First-principles data

| formula | space group | system | method | remark | result |
|---|---|---|---|---|---|
| HfFe | P-6m2 | - | DFT-LDA | - | calculated VBM–CBM gap 0.00 eV |
| KMgSb | P4/nmm | -3% (001) biaxial strain | DFT-LDA | - | ε(0) 11.6 |
| ordered Mg₀.₇₅Hg₀.₂₅O | Cmmm | -1.5% (100) biaxial strain | GGA-PBE | doubtful | ε(0) 22.4 |
| CrPC | R3̄m | - | rev-vdW-DF2 | - | mean atomic volume 10.9 Å³ per atom |